Computed values

PET-OMAD-S (machine-learned potential) run on InGa₃Al₂P₂As₄ (P1, no. 1), P1 configuration, 36% heteroatomic pairs finished: E_rel (reference: P1 ordering, 50% unlike pairs) = 1.333 meV atom⁻¹